Crystal  Space group  Case  Theory  Result
orthorhombic Au1 La1 Ni1 Sn2  Cmme  Sb_Sn (5-fold site), 1 out of 12  r2SCAN  density of states within about 0.4 eV of the Fermi energy 0.392 states/eV per atom
orthorhombic Ca1 Fe2 Si2  Fmmm  -  PET-OMat-S (machine-learned potential)  mean atomic volume 15.4 A^3/atom